compound & symmetry & case & theory & remark & result \\
\hline
neutral As atom interacting with a neutral In atom in vacuum & - & spin treatment: unrestricted, state: lowest found & scalar-relativistic PBE0 & unlike r2SCAN's & net unpaired electron count at an internuclear distance of 0.4 Å 2; net unpaired electron count at an internuclear distance of 2 Å 0.00 \\
tetragonal (P42/nmc) phase of HfO2 doped with Yb on 6.25% of cation sites, with 1.56% of the O sites vacant for charge compensation & - & zero pressure, one Hf30Yb2O63 SQS & PBEsol & not checked against measurements & shortest edge length of the pseudo-cubic unit cell 5.058 Å; second-longest pseudocubic lattice parameter 5.065 Å; longest edge of the pseudocubic cell 5.142 Å \\
gaseous Al(CH2CHCH2)(C2H5)2 & - & - & ωB97X-D3(BJ) & - & electric dipole magnitude 0.60 D \\
InGaZnO4 in a low-density amorphous state at 4.75 g/cm³ & - & O atom (bonded to 2 In and 1 Zn; 2.51 Å from the defect) at interstitial H (charge -1; as H on metal; nearest metals In at 1.9 Å, Zn at 1.9 Å, In at 2.3 Å, Ga at 3.1 Å and In at 3.3 Å) & HSE06 on r2SCAN geometries & such values missed their lab check; a learned potential made the glass; usually not the lowest form at this charge; includes a lasting rearrangement of the glass & oxygen-17 quadrupolar coupling C_Q 4.01 MHz \\
Ti adatom on Al/Ti-terminated L10 TiAl(110) & - & ideal bulk-truncated surface & PBEsol & the same calculation in r2SCAN missed its lab check on pure metals' adatoms; its lowest form is Ti on Al's site plus Al adatom; uses lower magnetic states in which it wasn't relaxed & migration barrier along [1-10] 0.99 eV; E_a of diffusion ∥ [1-10], formation energy included, stoichiometric crystal at 300 °C 2.58 eV; migration energy in the [1-10] direction referenced to the lowest metastable state on the path 0.90 eV; migration energy E_m for motion across [1-10] 0.99 eV; diffusion activation energy Q = E_f + E_m across [1-10], stoichiometric crystal at 300 °C 2.58 eV; diffusion barrier across [1-10] measured from the lowest-energy metastable state on the pathway 0.90 eV \\
O₂Si-back-bonded Si dangling bond near the SiO2/Si(111) interface & - & 1.4 Å into the amorphous SiO2 from interface 1, total charge +1, reaction: Si-H + H on an anion → bare Si + H2 & HISS & one path at one site in one model; the same calculation in HSE06 missed its lab check & reverse barrier 0.63 eV \\
amorphous Si3N4 with surface densities of 4.3 NH2 and 4.3 NH per nm² & - & reaction N-H* + Ru(tmm)(CO)3 → N-Ru(CO)3(tmm·H)* (Ru(tmm)(CO)3 = tricarbonyl(trimethylenemethane)ruthenium) at a full inhibitor layer of acetic acid (bound by AcOH + NH2* → C2H3O2* + NH3; 4.3 per nm²), less one molecule per cell,, at a gas pressure of 10 Pa, in a 1.16 nm² simulation cell & transition-state theory on rev-vdW-DF2//r2SCAN+rVV10 & not checked against measurements; from a constrained structure, not a true saddle; its edge-sharing tetrahedra may be unusually reactive; one patch of a glass that a learned potential made; the product can fall back, so it assumes a further step that takes 1 s; the slab has a lower form; the true top may be higher; with estimated vibrations & log₁₀ of the net reaction rate per surface site (s⁻¹) at 150 °C, side reactions ignored -21.3; log₁₀ of the net reaction rate per surface site (s⁻¹) at 250 °C, side reactions ignored -19.8; log₁₀ of the net reaction rate per surface site (s⁻¹) at 350 °C, side reactions ignored -18.8 \\
amorphous oxide of In and Zn in the atomic ratio 1:1 & - & O atom (bonded to 2 In and 2 Zn; 2.94 Å from the defect) at an O vacancy (charge 0; the missing O was bonded to 3 In; nearest metals In at 1.8 Å, In at 1.9 Å, In at 2.7 Å, Zn at 3.0 Å and Zn at 3.3 Å) & LAK on r2SCAN geometries & such values missed their lab check; a learned potential made the glass & oxygen-17 quadrupolar coupling C_Q 3.21 MHz \\
gas-phase reaction Hf(CH3O)3Cp + SiF(OH)(OSiH3)2 → Hf(OSiF(OSiH3)2)(CH3O)2Cp + CH3OH & - & second reactant: a molecular model of a silanol beside a fluoride; surface modeled: silica & PBE0-D3(BJ)//ωB97X-D3(BJ) & not checked against measurements & enthalpy change from reactants to products at 298 K -38.3 kJ mol⁻¹ \\
Si(100)-(2×1) with one NH2 and one H on each dimer (NH2 all on the same side of the row) and adsorbed CH4 & - & molecular adsorption, coverage 0.85 nm⁻² & rev-vdW-DF2//r2SCAN+rVV10 & not checked against measurements & electronic adsorption energy ΔE_ads, exothermic negative -0.12 eV \\
cubic AlP & - & N in an interstitial position (N_i) & r2SCAN & - & Bader charge on N for defect charge state q = +2 -2.10 e; Bader charge on N for defect charge state q = 0 -2.27 e; Bader charge on N for defect charge state q = -1 -2.22 e \\
Heusler YAu2In & Fm-3m & r2SCAN structure & HSE06 + Boltzmann transport with a constant mean free path & the same calculation in r2SCAN missed its lab check; the mean Hall coefficient's sign depends on the scattering that is assumed & Hall carrier density at 295 K from the absolute value of the average Hall coefficient 4.56 ×10²² cm⁻³; 295 K Hall mobility per nm of MFP 1.11 cm² V⁻¹ s⁻¹ \\
interstitially incorporated N2 molecule in amorphous indium-zinc oxide (In:Zn molar ratio of 1:5) & - & at a site beside a void where it rests at charge 0 as an N2 molecule, with N bonded to Zn at 2.46 Å, and N bonded to Zn at 2.18 Å, Fermi level at the conduction band minimum, against N2 gas & HISS & a learned potential made the glass; not checked against measurements; without dispersion; one site in one model; includes a lasting rearrangement of the glass & formation energy at charge 0 1.71 eV \\
amorphous oxide of In and Zn in the atomic ratio 1:3 & - & Zn atom (bonded to 4 O; 3.97 Å from the defect) at interstitial H (charge -1; as H on metal; nearest metals Zn at 1.7 Å, Zn at 1.7 Å, Zn at 2.9 Å, In at 2.9 Å and Zn at 3.1 Å) & r2SCAN & not checked against measurements; a learned potential made the glass; usually not the lowest form at this charge; without the cell's charged background, about 0.2 eV higher per unit of positive charge; with the core hole its sign may differ & initial-state Zn 1s core-level shift (CLS) from the mean Zn binding energy in the defect-free film -0.03 eV; change in the atom's initial-state Zn 1s binding energy on introducing the defect -0.40 eV \\
W & Im-3m, No. 229 & copper replacing tungsten at the pure screw (1/2)⟨111⟩ dislocation, 1/2⟨111⟩ dislocation, line along ⟨111⟩, one defect every 8.2 Å along the dislocation & r2SCAN on PBEsol geometries & this method missed its lab check & defect–dislocation interaction energy, with attraction counted as positive 0.94 eV \\
lithium- and vanadium-codoped wurtzite AlN, with 8.33% and 8.33% of cation sites occupied, respectively & - & zero pressure, one Al40Li4V4N48 SQS & HSE06 & only r2SCAN+rVV10 found the lowest electronic state & ε_11^S (static, ⊥ c) 9.92; static relative permittivity ε_r along c at constant strain 22.52 \\
Rh(acac)3* on Rh(111) with 7.6 H* per nm² & - & 1.57 nm² cell, acac: acetylacetonate & rev-vdW-DF2 & this method missed its lab check on clean surfaces & adsorbate binding energy (negative = attractive) -2.21 eV; weakening of adsorption relative to the clean surface (positive if weaker) 0.23 eV \\
monoclinic ZrO2 & P21/c, No. 14 & substitutional Li on the Zr site (LiZr), N↑ − N↓ equivalent to 1 μB at q = 0 and 0 μB at q = -1 & DD-r2SCAN & such barriers missed their lab check, and real ones can be far lower & classical electron capture barrier at charge 0 from the configuration coordinate diagram 1.22 eV; Marcus barrier height for electron trapping at the defect with charge 0 1.01 eV \\
gaseous YCl2Br & - & - & PBE0-D3(BJ) & - & Y-Cl bond distance, center to ligand 2.428 Å; Y-Br bond distance, center to ligand 2.586 Å; IAO partial charge of the central Y atom 1.27 e; q_Bader(Y), central atom 2.13 e \\
freestanding (110)-oriented monoclinic HfO2 (P21/c) thin film with a thickness of 8 cation layers & - & surface cell: 2 × 1, adsorbates: none & PBEsol on r2SCAN+rVV10 geometries & not checked against measurements & E_surf (mean of both faces) 1.5 J/m²; relative energy with the bulk monoclinic (P21/c) phase set to zero 452.0 meV per cation; magnitude of the vacuum-level step across the film 0.00 eV \\
an adatom of Al on free-standing monolayer 1T-HfS2 & - & - & r2SCAN+rVV10 & a shallow level, mostly set by the cell's size; depends on the cell's size; such values missed their lab check & (1+/0) thermodynamic transition level above the valence band edge 1.38 eV; (1+/0) thermodynamic transition level below the conduction band edge 0.25 eV; absolute (+1/0) transition level (vacuum level = 0) -5.33 eV \\
α-Al2O3 & - & Ge–vacancy complex (GeAl–VO), charge 0, spin 1/2, about C1 symmetry, nucleus: O with 3 Al at 1.82 to 1.93 Å and 1 Ge at 2.05 Å, 2.05 Å from the atom with the most spin & HSE06 & - & ¹⁷O principal hyperfine coupling constant (smallest in magnitude) -79.3 MHz; ¹⁷O principal hyperfine coupling constant (middle by magnitude) -79.4 MHz; ¹⁷O A-tensor eigenvalue of largest magnitude -116 MHz; core spin-polarisation contribution to A_iso(¹⁷O) 8.56 MHz \\
O interstitial in amorphous In-Ga-O (In:Ga = 1:5) & - & at a site where it rests at charge 0 as a peroxide ion, with O bonded to Ga at 1.88 Å, Ga at 1.96 Å, and O bonded to Ga at 1.87 Å, Fermi level at the conduction band minimum, against ½O2 & HISS & a learned potential made the glass; not checked against measurements, and a related check on crystals missed; one site in one model & formation energy at charge 0 1.09 eV; formation energy at charge -2 -2.00 eV \\
MgF2(110) & - & reaction Mg* + PMe3(g) → Mg(PMe3)* at a top Mg atom (originally bonded to 5 F), 1.58 nm² cell & rev-vdW-DF2//r2SCAN+rVV10 & not checked against measurements & ΔE_uptake of the ligand -1.24 eV \\
AlMe2Cl adsorbed on bare Cu(110) & - & coverage 0.93 per nm², intact & vdW-DF2 & the same calculation in r2SCAN+rVV10 missed its lab check & binding energy relative to ½ (Me2AlCl)2 in the gas phase (negative = more stable than the free molecule) -0.21 eV \\
amorphous multicomponent oxide with In, Ga and Zn cations in a mole ratio of 3:1:2 & - & Ga atom (bonded to 4 O at 1.80 to 1.87 Å), defect-free, melt-quenched sample 3 & r2SCAN & such values missed their lab check; a learned potential made the glass & NQCC C_Q for Ga-71 9.6 MHz; EFG asymmetry parameter η 0.82 \\
neutral Mg atom interacting with a neutral As atom in vacuum & - & zero of energy at infinitely separated atoms, lowest electronic state obtained & scalar-relativistic PBE0 & not checked against measurements & interatomic potential energy U(r) at r = 1.1 Å 44.10 eV; interatomic potential energy U(r) at r = 1.2 Å 30.55 eV; interatomic potential energy U(r) at r = 1.3 Å 21.55 eV; interatomic potential energy U(r) at r = 1.4 Å 15.30 eV; interatomic potential energy U(r) at r = 1.5 Å 10.85 eV; interatomic potential energy U(r) at r = 1.6 Å 7.318 eV \\
GaN (wurtzite), B content 20.8% of cation sites & - & zero pressure, one Ga38B10N48 SQS, single-domain state & PBEsol & the same calculation in r2SCAN+rVV10 missed its lab check & piezo coefficient d31 -1.0 pm/V; piezo coefficient d15 -2.6 pm/V \\
CH3NCH2 adsorbed on Si-terminated TiSi(210) (axes b < c < a) & - & - & optB88-vdW//rev-vdW-DF2 & the same calculation in rev-vdW-DF2 missed its lab check on binding energies & harmonic Gibbs free energy of adsorption at 10 Pa and 200 °C -0.29 eV; harmonic Gibbs free energy of adsorption at 10 Pa and 300 °C -0.01 eV; harmonic Gibbs free energy of adsorption at 10 Pa and 400 °C 0.26 eV \\
KRh2P2 & I4/mmm, No. 139 & DFT-r2SCAN optimised crystal structure & HSE06 + Boltzmann transport with a constant mean free path & the same calculation in r2SCAN missed its lab check; so anisotropic that a polycrystal's value can lie far from the mean & Hall carrier density at 295 K from the absolute value of the average Hall coefficient 1.03 ×10²² cm⁻³; 295 K Hall mobility per nm of MFP 2.41 cm² V⁻¹ s⁻¹ \\
the reaction RhH(CO)2* → Rh(CO)2* + H* on Al/Rh-terminated RhAl(110) & - & - & RPBE//rev-vdW-DF2 & - & intrinsic activation energy of the surface step, from the adsorbed reactant 0.18 eV \\
CH4/Ir(111) adsorption system & - & - & RPBE//rev-vdW-DF2 & the same calculation in rev-vdW-DF2 missed its lab check & adsorbate binding energy (negative = attractive) 0.09 eV \\